crystal  symmetry  case  theory  result
Ta2TiZrSi4Ge4  Pmm2, orthorhombic  -  r2SCAN  formation enthalpy -0.33 eV/atom
Ga4TeSe3  Cm, monoclinic  -  GLLB-SC  hole effective mass m_h* harmonically averaged over directions 0.393 mₑ
NbTaTiN3  P3m1, trigonal  at p = 6 GPa  r2SCAN  lattice constant a 3.035 angstrom; c-axis lattice parameter 7.630 angstrom; mass per unit volume 9.925 g cm⁻³; mean nearest-neighbour distance 2.144 angstrom; minimum distance from N to its nearest neighbors 2.103 angstrom; distance from nitrogen to the furthest atom in its first coordination sphere 2.227 angstrom
TlBiSeTe  P-6m2, hexagonal  -  LDA  volume per atom 30.0 Å^3/atom